Calculated properties

compound; symmetry; theory; net magnetic moment [μB/atom]
Sr2MnMoO6; P21/c; PBE+U; 0.00